Sn3PbSi4C5Ge3 in Pm by DFT-LDA (remark: doubtful: it includes the strain energy of another functional's geometry) → energy relative to the composition-weighted average of Sn4Si4C5Ge3 and Pb4Si4C5Ge3 in their Pm forms -15.59 meV/atom